Computed values

| formula | space group | method | result |
|---|---|---|---|
| CsLiHgS2 | #67 | r²SCAN+rVV10 | square root of the a-axis mean-square displacement of Hg at 298 K 0.125 Å; b-axis RMS displacement of Hg at 298 K 0.143 Å; 298 K rms displacement ⟨u_c²⟩^(1/2) of mercury atoms 0.141 Å; square root of the a-axis mean-square displacement of S at 298 K 0.144 Å; b-axis RMS displacement of S at 298 K 0.139 Å; 298 K rms displacement ⟨u_c²⟩^(1/2) of sulfur atoms 0.139 Å |
| Mg2Al2S5 | P-3m1 | r²SCAN+rVV10 | 298 K rms displacement ⟨u_c²⟩^(1/2) of magnesium atoms 0.108 Å; rms thermal displacement of Mg atoms normal to the c axis at 298 K 0.101 Å; 298 K rms displacement ⟨u_c²⟩^(1/2) of aluminum atoms 0.098 Å; rms thermal displacement of Al atoms normal to the c axis at 298 K 0.091 Å; 298 K rms displacement ⟨u_c²⟩^(1/2) of sulfur atoms 0.096 Å; rms thermal displacement of S atoms normal to the c axis at 298 K 0.094 Å |
| CaAgAsO4 | #63 | r2SCAN meta-GGA | square root of the a-axis mean-square displacement of Ag at 298 K 0.172 Å; b-axis RMS displacement of Ag at 298 K 0.104 Å; 298 K rms displacement ⟨u_c²⟩^(1/2) of silver atoms 0.135 Å; square root of the a-axis mean-square displacement of Ca at 298 K 0.096 Å; b-axis RMS displacement of Ca at 298 K 0.092 Å; 298 K rms displacement ⟨u_c²⟩^(1/2) of calcium atoms 0.083 Å |
| Na3BiMg2O6 | #12 | r2SCAN meta-GGA | square root of the a-axis mean-square displacement of Mg at 298 K 0.069 Å; b-axis RMS displacement of Mg at 298 K 0.069 Å; 298 K rms displacement ⟨u_c²⟩^(1/2) of magnesium atoms 0.079 Å; square root of the a-axis mean-square displacement of O at 298 K 0.074 Å; b-axis RMS displacement of O at 298 K 0.074 Å; 298 K rms displacement ⟨u_c²⟩^(1/2) of oxygen atoms 0.077 Å |
| BaGe(AsO4)2 | #12 | r2SCAN meta-GGA | square root of the a-axis mean-square displacement of Ba at 298 K 0.110 Å; b-axis RMS displacement of Ba at 298 K 0.127 Å; 298 K rms displacement ⟨u_c²⟩^(1/2) of barium atoms 0.083 Å; square root of the a-axis mean-square displacement of Ge at 298 K 0.074 Å; b-axis RMS displacement of Ge at 298 K 0.063 Å; 298 K rms displacement ⟨u_c²⟩^(1/2) of germanium atoms 0.076 Å |
| Ru3Al2B2 | Cmmm | r2SCAN meta-GGA | square root of the a-axis mean-square displacement of Ru at 298 K 0.072 Å; b-axis RMS displacement of Ru at 298 K 0.059 Å; 298 K rms displacement ⟨u_c²⟩^(1/2) of ruthenium atoms 0.054 Å; square root of the a-axis mean-square displacement of Al at 298 K 0.066 Å; b-axis RMS displacement of Al at 298 K 0.064 Å; 298 K rms displacement ⟨u_c²⟩^(1/2) of aluminum atoms 0.065 Å |
| indium(III) fluoride | #167 | r2SCAN meta-GGA | 298 K rms displacement ⟨u_c²⟩^(1/2) of indium atoms 0.091 Å; rms thermal displacement of In atoms normal to the c axis at 298 K 0.101 Å; 298 K rms displacement ⟨u_c²⟩^(1/2) of fluorine atoms 0.137 Å; rms thermal displacement of F atoms normal to the c axis at 298 K 0.132 Å |
| LaMnOTe2 | #12 | r2SCAN meta-GGA | square root of the a-axis mean-square displacement of La at 298 K 0.097 Å; b-axis RMS displacement of La at 298 K 0.084 Å; 298 K rms displacement ⟨u_c²⟩^(1/2) of lanthanum atoms 0.104 Å; square root of the a-axis mean-square displacement of Mn at 298 K 0.104 Å; b-axis RMS displacement of Mn at 298 K 0.098 Å; 298 K rms displacement ⟨u_c²⟩^(1/2) of manganese atoms 0.108 Å |
| Ta4FeP | P4/mcc | r2SCAN meta-GGA | 298 K rms displacement ⟨u_c²⟩^(1/2) of tantalum atoms 0.061 Å; rms thermal displacement of Ta atoms normal to the c axis at 298 K 0.058 Å; 298 K rms displacement ⟨u_c²⟩^(1/2) of iron atoms 0.063 Å; rms thermal displacement of Fe atoms normal to the c axis at 298 K 0.065 Å; 298 K rms displacement ⟨u_c²⟩^(1/2) of phosphorus atoms 0.063 Å; rms thermal displacement of P atoms normal to the c axis at 298 K 0.062 Å |
| alpha-Zn3(PO4)2 | C2/c | r2SCAN meta-GGA | square root of the a-axis mean-square displacement of O at 298 K 0.113 Å; b-axis RMS displacement of O at 298 K 0.111 Å; 298 K rms displacement ⟨u_c²⟩^(1/2) of oxygen atoms 0.121 Å |
| YAgSe2 | #113 | r2SCAN meta-GGA | 298 K rms displacement ⟨u_c²⟩^(1/2) of silver atoms 0.182 Å; rms thermal displacement of Ag atoms normal to the c axis at 298 K 0.135 Å; 298 K rms displacement ⟨u_c²⟩^(1/2) of yttrium atoms 0.097 Å; rms thermal displacement of Y atoms normal to the c axis at 298 K 0.098 Å; 298 K rms displacement ⟨u_c²⟩^(1/2) of selenium atoms 0.102 Å; rms thermal displacement of Se atoms normal to the c axis at 298 K 0.101 Å |
| ordered Mg0.5Zn0.5Te | #31 | r²SCAN+rVV10 | square root of the a-axis mean-square displacement of Te at 298 K 0.125 Å; b-axis RMS displacement of Te at 298 K 0.125 Å; 298 K rms displacement ⟨u_c²⟩^(1/2) of tellurium atoms 0.122 Å |
| V2MoF8 | #12 | r²SCAN+U | square root of the a-axis mean-square displacement of V at 298 K 0.083 Å; b-axis RMS displacement of V at 298 K 0.079 Å; 298 K rms displacement ⟨u_c²⟩^(1/2) of vanadium atoms 0.077 Å; square root of the a-axis mean-square displacement of Mo at 298 K 0.078 Å; b-axis RMS displacement of Mo at 298 K 0.068 Å; 298 K rms displacement ⟨u_c²⟩^(1/2) of molybdenum atoms 0.096 Å |
| BaHf2O5 | #12 | r2SCAN meta-GGA | square root of the a-axis mean-square displacement of O at 298 K 0.098 Å; b-axis RMS displacement of O at 298 K 0.087 Å; 298 K rms displacement ⟨u_c²⟩^(1/2) of oxygen atoms 0.093 Å |
| LaNi2P2 | #139 | r2SCAN meta-GGA | 298 K rms displacement ⟨u_c²⟩^(1/2) of lanthanum atoms 0.082 Å; rms thermal displacement of La atoms normal to the c axis at 298 K 0.074 Å; 298 K rms displacement ⟨u_c²⟩^(1/2) of nickel atoms 0.102 Å; rms thermal displacement of Ni atoms normal to the c axis at 298 K 0.092 Å; 298 K rms displacement ⟨u_c²⟩^(1/2) of phosphorus atoms 0.097 Å; rms thermal displacement of P atoms normal to the c axis at 298 K 0.083 Å |
| ZnNiFe4O8 | #160 | r²SCAN+U | 298 K rms displacement ⟨u_c²⟩^(1/2) of oxygen atoms 0.075 Å; rms thermal displacement of O atoms normal to the c axis at 298 K 0.073 Å |
| strontium orthogermanate | #14 | r2SCAN meta-GGA | square root of the a-axis mean-square displacement of Sr at 298 K 0.093 Å; b-axis RMS displacement of Sr at 298 K 0.078 Å; 298 K rms displacement ⟨u_c²⟩^(1/2) of strontium atoms 0.091 Å; square root of the a-axis mean-square displacement of Ge at 298 K 0.072 Å; b-axis RMS displacement of Ge at 298 K 0.067 Å; 298 K rms displacement ⟨u_c²⟩^(1/2) of germanium atoms 0.074 Å |
| DyCrTeO6 | #163 | r²SCAN+U | 298 K rms displacement ⟨u_c²⟩^(1/2) of oxygen atoms 0.078 Å; rms thermal displacement of O atoms normal to the c axis at 298 K 0.073 Å |
| Ti3InO | #63 | r2SCAN meta-GGA | square root of the a-axis mean-square displacement of Ti at 298 K 0.068 Å; b-axis RMS displacement of Ti at 298 K 0.071 Å; 298 K rms displacement ⟨u_c²⟩^(1/2) of titanium atoms 0.071 Å; square root of the a-axis mean-square displacement of In at 298 K 0.077 Å; b-axis RMS displacement of In at 298 K 0.069 Å; 298 K rms displacement ⟨u_c²⟩^(1/2) of indium atoms 0.072 Å |
| orthorhombic dimolybdenum carbide | - | r2SCAN meta-GGA | square root of the a-axis mean-square displacement of Mo at 298 K 0.056 Å; b-axis RMS displacement of Mo at 298 K 0.057 Å; 298 K rms displacement ⟨u_c²⟩^(1/2) of molybdenum atoms 0.054 Å; square root of the a-axis mean-square displacement of C at 298 K 0.067 Å; b-axis RMS displacement of C at 298 K 0.060 Å; 298 K rms displacement ⟨u_c²⟩^(1/2) of carbon atoms 0.060 Å |
| Mg2Ga2Se3S2 | #164 | r²SCAN+rVV10 | 298 K rms displacement ⟨u_c²⟩^(1/2) of magnesium atoms 0.113 Å; rms thermal displacement of Mg atoms normal to the c axis at 298 K 0.109 Å; 298 K rms displacement ⟨u_c²⟩^(1/2) of gallium atoms 0.105 Å; rms thermal displacement of Ga atoms normal to the c axis at 298 K 0.100 Å; 298 K rms displacement ⟨u_c²⟩^(1/2) of selenium atoms 0.101 Å; rms thermal displacement of Se atoms normal to the c axis at 298 K 0.096 Å |
| KNaS2O7 | #2 | r2SCAN meta-GGA | square root of the a-axis mean-square displacement of S at 298 K 0.121 Å; b-axis RMS displacement of S at 298 K 0.126 Å; 298 K rms displacement ⟨u_c²⟩^(1/2) of sulfur atoms 0.118 Å; square root of the a-axis mean-square displacement of O at 298 K 0.157 Å; b-axis RMS displacement of O at 298 K 0.158 Å; 298 K rms displacement ⟨u_c²⟩^(1/2) of oxygen atoms 0.146 Å |
| Zn2VO4 | #74 | r²SCAN+U | square root of the a-axis mean-square displacement of O at 298 K 0.075 Å; b-axis RMS displacement of O at 298 K 0.077 Å; 298 K rms displacement ⟨u_c²⟩^(1/2) of oxygen atoms 0.075 Å |
| CaNi2O4 | P2/c | r²SCAN+U | square root of the a-axis mean-square displacement of Ca at 298 K 0.087 Å; b-axis RMS displacement of Ca at 298 K 0.084 Å; 298 K rms displacement ⟨u_c²⟩^(1/2) of calcium atoms 0.075 Å; square root of the a-axis mean-square displacement of Ni at 298 K 0.060 Å; b-axis RMS displacement of Ni at 298 K 0.055 Å; 298 K rms displacement ⟨u_c²⟩^(1/2) of nickel atoms 0.067 Å |
| potassium gadolinium double tungstate | #15 | r2SCAN meta-GGA | square root of the a-axis mean-square displacement of K at 298 K 0.135 Å; b-axis RMS displacement of K at 298 K 0.127 Å; 298 K rms displacement ⟨u_c²⟩^(1/2) of potassium atoms 0.133 Å; square root of the a-axis mean-square displacement of Gd at 298 K 0.077 Å; b-axis RMS displacement of Gd at 298 K 0.064 Å; 298 K rms displacement ⟨u_c²⟩^(1/2) of gadolinium atoms 0.069 Å |
| RbAuF4 | I4/mcm | r2SCAN meta-GGA | 298 K rms displacement ⟨u_c²⟩^(1/2) of rubidium atoms 0.159 Å; rms thermal displacement of Rb atoms normal to the c axis at 298 K 0.160 Å; 298 K rms displacement ⟨u_c²⟩^(1/2) of gold atoms 0.140 Å; rms thermal displacement of Au atoms normal to the c axis at 298 K 0.146 Å; 298 K rms displacement ⟨u_c²⟩^(1/2) of fluorine atoms 0.245 Å; rms thermal displacement of F atoms normal to the c axis at 298 K 0.225 Å |
| AuSiP | #160 | r2SCAN meta-GGA | 298 K rms displacement ⟨u_c²⟩^(1/2) of gold atoms 0.081 Å; rms thermal displacement of Au atoms normal to the c axis at 298 K 0.152 Å; 298 K rms displacement ⟨u_c²⟩^(1/2) of silicon atoms 0.079 Å; rms thermal displacement of Si atoms normal to the c axis at 298 K 0.086 Å; 298 K rms displacement ⟨u_c²⟩^(1/2) of phosphorus atoms 0.079 Å; rms thermal displacement of P atoms normal to the c axis at 298 K 0.082 Å |
| chalcopyrite GaSb0.5As0.5 | - | r²SCAN+rVV10 | 298 K rms displacement ⟨u_c²⟩^(1/2) of gallium atoms 0.099 Å; rms thermal displacement of Ga atoms normal to the c axis at 298 K 0.100 Å; 298 K rms displacement ⟨u_c²⟩^(1/2) of antimony atoms 0.093 Å; rms thermal displacement of Sb atoms normal to the c axis at 298 K 0.092 Å; 298 K rms displacement ⟨u_c²⟩^(1/2) of arsenic atoms 0.089 Å; rms thermal displacement of As atoms normal to the c axis at 298 K 0.091 Å |
| PtSnS | #29 | r2SCAN meta-GGA | square root of the a-axis mean-square displacement of Pt at 298 K 0.063 Å; b-axis RMS displacement of Pt at 298 K 0.061 Å; 298 K rms displacement ⟨u_c²⟩^(1/2) of platinum atoms 0.064 Å; square root of the a-axis mean-square displacement of Sn at 298 K 0.068 Å; b-axis RMS displacement of Sn at 298 K 0.069 Å; 298 K rms displacement ⟨u_c²⟩^(1/2) of tin atoms 0.069 Å |
| Ca2LaAgF8 | #139 | r2SCAN meta-GGA | 298 K rms displacement ⟨u_c²⟩^(1/2) of silver atoms 0.107 Å; rms thermal displacement of Ag atoms normal to the c axis at 298 K 0.106 Å; 298 K rms displacement ⟨u_c²⟩^(1/2) of calcium atoms 0.088 Å; rms thermal displacement of Ca atoms normal to the c axis at 298 K 0.087 Å; 298 K rms displacement ⟨u_c²⟩^(1/2) of lanthanum atoms 0.073 Å; rms thermal displacement of La atoms normal to the c axis at 298 K 0.083 Å |
| W7MoSe16 | P-6m2 | r²SCAN+rVV10 | 298 K rms displacement ⟨u_c²⟩^(1/2) of tungsten atoms 0.075 Å; rms thermal displacement of W atoms normal to the c axis at 298 K 0.061 Å; 298 K rms displacement ⟨u_c²⟩^(1/2) of molybdenum atoms 0.075 Å; rms thermal displacement of Mo atoms normal to the c axis at 298 K 0.061 Å; 298 K rms displacement ⟨u_c²⟩^(1/2) of selenium atoms 0.079 Å; rms thermal displacement of Se atoms normal to the c axis at 298 K 0.072 Å |
| Tl5Hg2I4Br5 | #140 | r²SCAN+rVV10 | 298 K rms displacement ⟨u_c²⟩^(1/2) of bromine atoms 0.161 Å; rms thermal displacement of Br atoms normal to the c axis at 298 K 0.165 Å |